Calculated properties

rhombohedral HgZn4SSe4 [R3m] | GAM | formation energy: -0.44 eV per atom
tetragonal La2ZnO2 [I4/mmm] | DFT-r2SCAN (remark: doubtful) | ρ(300 K): 71.6 μΩ·cm
monoclinic Ba3Ca2As4 [C2/m] | DFT-PBEsol | bulk modulus B0: 33 GPa
monoclinic AsSBr [P2_1/m] | vdW-DF3-opt1 | formation energy: -0.48 eV per atom